Calculated properties

Compound & System & Method & Remark & d(C–H) at the transition state for the bond being cleaved [Å] & ν‡ (magnitude of the imaginary frequency, fixed slab) [cm-1] & Bader charge on the adsorbate in the transition state (net) [e] & ΔZPE‡ (forward) [eV] \\
\hline
surface reaction CH$_{3}$CH(CH$_{3}$)OH(ads) → CH$_{3}$C(CH$_{3}$)OH(ads) + H(ads) on Cp-covered Mo(110) (2.3 Cp nm⁻²) & A = 1.75 nm² & rev-vdW-DF2 & - & 1.58 & 901 & -0.44 & -0.19 \\
the reaction Rh(CH2CHCHCH2)(Cp)* → Rh(cyclo[CCHCHCHCH])(CH2CHCHCH2)* + H* on Rh(111) precovered with 12.7 H per nm² & 1.57 nm² cell & rev-vdW-DF2 & the barrier may be too high, as the path starts above the reactants' lowest state & 1.36 & 202 & 0.22 & -0.18 \\